First-principles data

We ran DD-PBE0 on HSE06 geometries on Fe on Ga's site next to Mg on Ga's site in beta-Ga2O3 (space group C2/m) (charge 0, spin 2, on the Ga site with 6 O at a mean 2.00 Å and the Ga site with 6 O at a mean 2.00 Å, about C1 symmetry, nucleus: Mg with 6 O at 1.99 to 2.16 Å, part of the defect, 3.05 Å from the atom with the most spin) and found that its quadrupole coupling eQVzz/h of ²⁵Mg is 7.54 MHz and its net spin on the atom (in its Voronoi cell) is 0.004 electrons.